First-principles data

[PET-MAD (a learned potential)] Σ13(510) Mo grain boundary with S substituted at the tight site: grain boundary segregation energy per defect = -1.84 eV, grain boundary excess volume = 0.638 Å
[CCSD(T) at the basis limit] SiCl2 insertion into H3Ge-Cl: complex binding energy = 21.90 kJ mol⁻¹, energy of the insertion transition state relative to the free reactants = 39.04 kJ mol⁻¹, ΔrE = -188.26 kJ mol⁻¹
[r2SCAN (CP2K, on a learned potential's structure)] model D of the Si(110)–SiO2 interface with one silicon atom migrating along the O–Si⁴⁺–O linkage around site 29 (Si–O–Si = 158° and 144°): formation energy E_f relative to the atom in bulk crystalline Si = 4.60 eV, energy change ΔE of the diffusion jump = -1.33 eV
[PET-MAD (a learned potential)] Σ5(210) Rh GB co-doped with S (interstitial position 1) and F (compact substitutional position): grain boundary segregation energy per defect = -1.36 eV, grain boundary energy = -1.32 J m⁻², grain boundary excess volume = 1.69 Å
[PET-MAD (a learned potential)] Σ13(510) CSL boundary in Mo with solute C placed interstitially at site no. 1: grain boundary segregation energy per defect = -2.19 eV, grain boundary excess volume = 0.277 Å
[PET-OMATPES (a learned potential)] a Σ5(210) grain boundary in Co with H in hole 2 and H in hole 3 and B for its roomy atom: grain boundary segregation energy per defect = -0.618 eV, grain boundary energy = -0.657 J m⁻², grain boundary excess volume = 0.755 Å
[HSE06 (our DFT code, unrelaxed)] wide sample 9 of the contact of amorphous Ti0.50(Si,Ge)0.50 on Si0.5Ge0.5 with Ge replaced by C at plane 2, site 5 (3 Ge and 1 Si neighbours): impurity segregation energy from the bulk = 0.29 eV, change in electron barrier height (ΔΦB,n) = 0.0153 eV
[PET-MAD (a learned potential)] Σ = 9 (114) coincidence site lattice boundary in pure molybdenum: grain boundary energy = 1.85 J m⁻², grain boundary excess volume = 0.221 Å
[a tunnelling model on r2SCAN (VASP, relaxed, spin orbit: False)] Sb for Si in plane 3 (site 1, with 2 Ge and 2 Si as neighbours) at a contact of amorphous Ti0.50(Si,Ge)0.50 on Si0.5Ge0.5, sample 1: base-10 logarithm of the contact resistivity in Ω·cm² = -9.51
[PET-MAD (a learned potential)] Σ7 twist (0001) grain boundary in Ru with its roomy atom taken out and its tight atom taken out, in a 3-fold cell: grain boundary segregation energy per defect = -0.549 eV, grain boundary energy = 1.48 J m⁻², grain boundary excess volume = 0.270 Å
[r²SCAN] a Σ9(221) grain boundary in Co with S in hole 1: grain boundary segregation energy per defect = -0.724 eV, grain boundary energy = 0.653 J m⁻², grain boundary excess volume = 0.678 Å
[a tunnelling model on r2SCAN (VASP, relaxed, force limit: 0.01, k points: 4, spin orbit: False)] substitutional Sn on Si site 1 (4 Si neighbors) in the film of the amorphous Ti0.33Si0.67/Si contact (sample 3): base-10 logarithm of the contact resistivity in Ω·cm² = -9.01
[PET-MAD (a learned potential)] atomic oxygen on the Ni monolayer supported on Ru(0001) at a strain of -3.5%: adsorption energy of atomic oxygen at 1/4 monolayer coverage = -3.63 eV, differential O chemisorption energy (1/4 → 1/2 ML) = -3.00 eV, E_ads(O) from 1/2 to 1 ML = -1.65 eV, O–surface stretching frequency at 1/4 ML = 451 cm^-1
[r2SCAN (our DFT code, unrelaxed)] Ga for Si in plane 3 (site 1, with 2 Ge and 2 Si as neighbours) at a contact of amorphous Ti0.50(Si,Ge)0.50 on Si0.5Ge0.5, sample 1: impurity segregation energy from the bulk = -0.241 eV, change in electron barrier height (ΔΦB,n) = 0.615 eV
[ωB97M-V (PySCF, def2-TZVPD, basis: def2-QZVPPD)] decomposition of (H3C)3Si–CF2CF3 by loss of C2F4: E_act = 2.449 eV, ΔEr = 0.193 eV
[PET-MAD (a learned potential)] B hopping along Si²⁺-B(for O)-Si⁴⁺ at a Si(001)/SiO2 interface, model B (across 32: Si-O-Si 168°) at +7.0% strain: energy change ΔE of the diffusion jump = -0.188 eV, migration energy = 1.25 eV
[PET-MAD (a learned potential)] W Σ9(114) GB doped interstitially with B at site 1 (cell enlarged by a factor of 2): grain boundary segregation energy per defect = -3.52 eV, grain boundary energy = 1.09 J m⁻², grain boundary excess volume = 0.403 Å
[HSE] S hopping along Si³⁺-O-Si⁴⁺ at a Si(110)/SiO2 interface, model C (across 12: Si-O-Si 136°): formation energy E_f relative to the atom in bulk crystalline Si = 2.88 eV, energy change ΔE of the diffusion jump = -0.109 eV, migration energy = 0.875 eV
[LDA (SIESTA, unrelaxed, minimal basis)] Ru (11-21) GB + C interstitial (site #2): area-specific resistance (ASR) = 0.385 fΩ m²
[PET-MAD (a learned potential)] (10-11) grain boundary in ruthenium where Cl occupies void 1 and Si replaces the host atom at the compressed site: grain boundary segregation energy per defect = -0.403 eV, grain boundary energy = -0.58 J m⁻², grain boundary excess volume = 2.41 Å
[r2SCAN (VASP)] O/Al(111) adsorption system: adsorption energy of atomic oxygen at 1/4 monolayer coverage = -4.48 eV, differential O chemisorption energy (1/4 → 1/2 ML) = -4.98 eV, work function change at 1/4 ML = 0.26 eV, O–surface stretching frequency at 1/4 ML = 398 cm^-1
[HSE] interfacial Se diffusion step in Si(001)/SiO2 (model B, entry 21, path Si⁰→Si²⁺→O, r(Si-Si) = 2.35 Å, θ(Si-O-Si) = 142°, strain = -1.5%): energy change ΔE of the diffusion jump = 2.75 eV, migration energy = 3.61 eV
[a tunnelling model on HSE06 with spin–orbit coupling] boron dopant replacing silicon at site 1 of atomic plane 4 (coordinated by 4 Si) at the interface between silicon and amorphous Ti0.50Si0.50, sample 6: base-10 logarithm of the contact resistivity in Ω·cm² = -9.21
[r²SCAN] P-for-Ge substitution at plane 5, site 3 (2 Ge + 2 Si coordination) in a-Ti0.50(Si,Ge)0.50-on-Si0.5Ge0.5 contact sample 22: volume change on adding the dopant = -1.38 Å^3, residual energy E_res after removing the dopant = 0.00044 eV, absolute residual volume change after dopant removal = 0.21 Å^3